At the hybrid DFT (HSE06) level, YbI2 [Pnma] (on the lattice of EuI2) shows a calculated direct gap E$_g$,dir of 3.328 eV and an orientationally averaged effective hole mass (harmonic average) of 3.793 m0.
According to rVV10, C4H6N2S2Sn [Pmmn] has a calculated direct gap E$_g$,dir of 3.561 eV.
According to DFT (r2SCAN), Zn$_4$HgSeTe$_4$ [P1, no. 1] (+2.4% biaxial strain in the (001) plane) has a calculated direct gap E$_g$,dir of 0.958 eV.
At the r2SCAN+D3(BJ) level, C$_{20}$H$_{10}$N$_2$ [P-1, no. 2] (at 4.5 GPa) shows a calculated direct gap E$_g$,dir of 0.700 eV.
According to DD-RSH-CAM, ScZrTaO$_6$ [P4$_2$nm, no. 102] (at 20 GPa) has a calculated direct gap E$_g$,dir of 6.201 eV.
At the TASK level, NaAs3O4I2 [Amm2] (at 2 GPa) shows a calculated direct gap E$_g$,dir of 1.652 eV.
At the hybrid DFT (HSE06) level, zinc metasilicate (ZnSiO$_3$) [Pnma, no. 62] shows a calculated direct gap E$_g$,dir of 5.827 eV and an optical transition energy (median) of 14.17 eV.
At the DFT (PBEsol) level, In$_2$Ga$_3$P$_4$As [Cm, no. 8] (+2% uniaxial strain along [100]) shows a calculated direct gap E$_g$,dir of 0.623 eV.